DFT results

| formula | symmetry | theory | remark | result |
|---|---|---|---|---|
| C15H8BrCl2FO | Pc, #7 | r2SCAN+rVV10 | - | V_zz at the O nucleus -18.1 ×10²¹ V/m²; (V_xx − V_yy)/V_zz at the O site 0.30; magnitude of C_Q(O) 11.2 MHz; max. NQR freq. (O) 3.30 MHz; V_zz at the Br nucleus 77.4 ×10²¹ V/m²; (V_xx − V_yy)/V_zz at the Br site 0.17 |
| Ag1 Mg17 Zn11 | Cm, #8 | DFT-r2SCAN | - | atomic volume 18 Å³ per atom |
| Ca2GaAl | Cmcm | DFT-r2SCAN | - | minimum gallium–aluminum bond distance d_min 2.68 Å; minimum calcium–gallium bond distance d_min 3.15 Å |
| Ag2 Ge1 S2 Se2 Sr1 | C2, #5 | DFT-HSE06 | - | calculated band gap E_g 1.1 eV |
| Br3 Gd2 H2 I1 | P3m1, #156 | DFT-HSE06 | - | calculated smallest valence-to-conduction band separation at the same k-point 4.17 eV; calculated E_g (with SOC) 3.69 eV |
| Au2 Ge2 Pt1 Sn2 | C2/m, #12 | DFT-r2SCAN | metallic, and in good metals electrons carry most of the heat | Pugh's ductility index (B/G) 3.01; speed of longitudinal sound waves 3.47 km s⁻¹; sound velocity v_T (shear mode) 1.67 km s⁻¹; average elastic wave velocity v_m 1.87 km s⁻¹; Debye temperature 203 K; minimum lattice contribution to the thermal conductivity 0.50 W/(m K) |
| Co3 O8 Te1 | P2/c, #13 | r2SCAN+U+rVV10 | - | formation energy per atom -1.0 eV atom⁻¹ |
| BaCoNpO5 | C2/c | r2SCAN+U | - | electron effective mass m* 2.40 m₀ |